Task: estimate the LDA+SOC result for a (0001) film of AuCu2Sn4 (about 9 Å thick (on the ordered crystal's own axes), with Bi for the outermost Sn).
Answer: computed E_g 0.00 eV

Task: estimate the r2SCAN meta-GGA result for Te substituting for S (site 3 of 3) in hexagonal gallium sesquisulfide (on 1 of 18 sublattice sites).
Answer: energy of substitution 1.13 eV

Q: What does r2SCAN meta-GGA give for a neutral Sn vacancy (site 2 of 4) in Y3Sn7 (space group Cmmm) (30-atom cell)?
A: The mean outward displacement of first-shell atoms from the defect site is -0.057 angstrom and the displacement d_max of the most displaced host atom is 0.304 angstrom.

Task: estimate the r²SCAN+rVV10 result for Mo2Se2Te4Ti (space group #156).
Answer: cell length a 3.523 angstrom and c-axis lattice parameter 21.15 angstrom

Q: What does r2SCAN meta-GGA give for a neutral Kr interstitial in MgCd4SeTe4 (space group Cm) (30-atom cell)?
A: The displacement d_max of the most displaced host atom is 1.687 angstrom.

Task: estimate the r²SCAN+SOC result for C15 Cr2Ti.
Answer: electronic density of states near the Fermi level (within about 0.4 eV) 0.594 states/eV per atom

Q: What does r2SCAN meta-GGA give for ordered Sn0.375Ge0.25Si0.375 (space group #156)?
A: The cell length a is 4.147 angstrom and the c-axis lattice parameter is 13.94 angstrom.

Q: What does DFT (PBEsol) give for a (100)-oriented F4NbOTl surface (space group #5) (4.6 Å slab)?
A: The E_surf is 0.14 J/m2.

Q: What does DFT (PBEsol) give for a neutral Nb-site vacancy (site 4 of 4) in MoNb7 (space group #123) (Mo-rich case, periodic cell with 32 atoms)?
A: The defect formation energy is 3.78 eV.

Task: estimate the r²SCAN+rVV10 result for a (11-20)-oriented AsCaMg2Sb surface (space group #156) (13.5 Å slab).
Answer: conduction band minimum below the vacuum level 3.03 eV

Q: What does DFT (PBEsol) give for In substituting for Ge (next to 2 Ge, 3 Si, 3 Ti and 2 Zr) in ordered Zr0.25Ti0.75Ge0.75Si1.25 (space group #3) (on 1 of 9 sublattice sites)?
A: The energy of substitution is 1.51 eV.

Q: What does DFT (PBEsol) give for a neutral Sn-on-Ti antisite (next to 4 S and 2 Se) in a sheet of TiSnS3Se (36-atom cell) (remark: doubtful)?
A: The ionisation energy is 5.91 eV.

Task: estimate the DFT (PBEsol) result for a (010)-oriented Mo3V3W2 surface (space group #71) (4.4 Å slab).
Answer: electronic density of states near the Fermi level (within about 0.2 eV) 1.215 states/eV per atom

Task: estimate the PBEsol+D3(BJ) result for a (100)-oriented zinc metasilicate surface (space group #62) (9.8 Å slab) (remark: doubtful: it includes the strain energy of another functional's geometry).
Answer: E_surf 1.70 J/m2

Task: estimate the HSE06 hybrid DFT result for O8Pb2SrV2 (space group #166).
Answer: computed E_g 4.46 eV

Task: estimate the MACE-MPA-0 (machine-learned potential) result for a neutral Ag vacancy (next to 9 Ag and 3 Au) in AuAg3 (space group C2/m) (36-atom cell, Ag-rich).
Answer: defect formation energy 0.70 eV